Crystal & System & Functional & Remark & C_Q(⁶⁷Zn) [MHz] \\
\hline
amorphous InGaZnO4 & Zn atom (bonded to 4 O; 2.85 Å from the defect) at an O vacancy holding two H (charge +2; as one H on metal and a hydroxyl; the missing O was bonded to 3 In and 1 Zn; nearest metals In at 1.8 Å, Zn at 2.0 Å, In at 2.4 Å, In at 2.6 Å and Ga at 3.5 Å) & HSE06 on r2SCAN geometries & such values missed their lab check; a learned potential made the glass; includes a lasting rearrangement of the glass; the sign means little, as η is near 1 & -9.2 \\